Simulation summary

GGA-PBE predicts that Ge₃HfF₁₀ in Pmmm, no. 47 has a formation enthalpy of -2.44 eV atom⁻¹.
r²SCAN gives ordered RuGe₀.₂₅Si₀.₇₅ in R3, no. 146 a formation enthalpy of -0.55 eV atom⁻¹.
GGA-PBE predicts that IrAg₃ in Pmm2, no. 25 has a formation enthalpy of 0.32 eV atom⁻¹.
GGA-PBE predicts that TiSi3O8 in Cmmm (remark: doubtful: it includes the strain energy of another functional's geometry) has a formation enthalpy of -2.58 eV atom⁻¹.
SevenNet-l3i5 (machine-learned potential) predicts that Ru₂FeV in Fm-3m, no. 225 has a formation enthalpy of -0.13 eV atom⁻¹.
GGA-PBEsol predicts that AuCuIn2Sn6 in C2 has a formation enthalpy of -0.07 eV atom⁻¹.
SevenNet-l3i5 (machine-learned potential) gives Mo₂ZrSi₂ in I4/mmm, no. 139 a formation enthalpy of -0.56 eV atom⁻¹.
MACE-MPA-0 (machine-learned potential) gives Na3CuI4 in P-43m a formation enthalpy of -1.06 eV atom⁻¹.
MS2 predicts that GaY₂N₃ in P3m1, no. 156 (remark: doubtful: it includes the strain energy of another functional's geometry) has a formation enthalpy of -1.01 eV atom⁻¹.
GGA-PBEsol gives Co₃Pd in R-3m, no. 166 a formation enthalpy of 0.10 eV atom⁻¹.
r²SCAN predicts that CaCdGeP₂ in P6₃mc, no. 186 has a formation enthalpy of -0.52 eV atom⁻¹.
optB88-vdW predicts that ordered SnS₁.₇₅Se₀.₂₅ in R3m, no. 160 (remark: doubtful: it includes the strain energy of another functional's geometry) has a formation enthalpy of -0.43 eV atom⁻¹.